Calculated properties

hydrogen-passivated silicon (001) 2×1 surface at +3.0% strain parallel to the surface, neutral Sb atom on Si's site, 2.51 nm² surface cell | r²SCAN+rVV10 | average Sb–host bond length in the topmost atomic layer 2.62 angstrom | mean Sb–host bond length with Sb one atomic layer below the topmost layer 2.62 angstrom | mean length of the Sb atom's bonds to the host (in the third atomic layer (between the dimer rows)) 2.62 Å | mean length of the Sb atom's bonds to the host (in the third atomic layer (under a dimer row)) 2.57 Å | mean length of the Sb atom's bonds to the host (in the fourth atomic layer (between the dimer rows)) 2.61 Å | mean length of the Sb atom's bonds to the host (in the fourth atomic layer (under a dimer row)) 2.56 Å